Task: estimate the HSE06 result for interstitial H in diamond cubic Si (Fd-3m) (charge 0, spin 1/2, about D3d symmetry, nucleus: Si with 4 Si at 2.35 to 2.36 Å, 5.69 Å from the atom with the most spin, mean of 6 alike) (remark: this charge is never the stable one; probably depends on the cell's size; the isotropic part lacks core polarization).
Answer: ²⁹Si HFC Axx (principal value of smallest magnitude) -25.3 MHz, middle principal silicon-29 HFC value by magnitude -25.8 MHz and largest-magnitude principal component of A(²⁹Si) -28.2 MHz